Simulation summary

crystal & symmetry & system & functional & remark & result \\
\hline
Ti$_{3}$WO$_{8}$ & C2/m & +2% (001) biaxial strain & TPSS & doubtful: the result may owe much to the strain of another method's geometry & spin polarisation near the Fermi level 38.94 %; largest spin moment on one atom 0.810 μB \\
L12 SnPt$_{3}$ & Pm$\bar{3}$m & - & PET-OMat-S (machine-learned potential) & - & bulk modulus 195 GPa \\
HfTi$_{3}$CN$_{3}$ & Amm2 & +2.25% biaxial strain parallel to (100), zero out-of-plane strain & vdW-DF-C09 & - & density of states within about 0.2 eV of the Fermi level 0.375 states/eV per atom; energy relative to the unstrained cell 20.70 meV/atom; mean in-plane stress, positive in tension 13.58 GPa \\
In$_{2}$BiYO$_{6}$ & P$\bar{3}$m1 & +1.5% (0001) biaxial strain & SevenNet-l3i5 (machine-learned potential) & - & energy relative to the unstrained cell 4.060 meV/atom; mean in-plane stress, positive in tension 2.779 GPa \\